wurtzite Zn0.67Mg0.33O containing 4.17 at.% beryllium relative to total cations, zero stress, one Zn30Mg16Be2O48 special quasirandom structure (SQS); DFT (LDA) (remark: not checked against measurements); electromechanical coupling factor kt²: 11.6 %
wurtzite GaN with 12.5% Ca and 12.5% Ge on the cation sublattice, zero stress, one Ga36Ca6Ge6N48 special quasirandom structure (SQS); hybrid DFT (HSE06) (remark: not checked against measurements); electromechanical coupling factor kt²: 2.3 %